DFT results

## Rh2GaGe2 (space group P-3m1), (02-21) surface
r2SCAN results
specific surface energy: 1.12 J/m²

## As3 Ge2 Li1(11-1) slab (space group Cc)
r²SCAN+rVV10 results
specific surface energy: 0.66 J/m²

## Ba1 Ge3 O9 Sn1(11-22) slab (space group P-6c2)
r2SCAN results
specific surface energy: 1.09 J/m²

## Hf1 Ni3(02-21) slab (space group R-3m), non-spin-polarized
r²SCAN+rVV10 results
specific surface energy: 2.76 J/m²

## Nb4 Ru1(0001) slab (space group R-3m)
r2SCAN results
specific surface energy: 2.54 J/m²

## Ge3 Ti2(021) slab (space group Cmce)
r2SCAN results
specific surface energy: 1.44 J/m²

## Ru4 Sc3 Ta1(116) slab (space group I4/mmm)
r2SCAN results
specific surface energy: 2.46 J/m²

## CaAg2Te2 (space group P-3m1), (10-11) surface
r²SCAN+rVV10 results
specific surface energy: 0.36 J/m²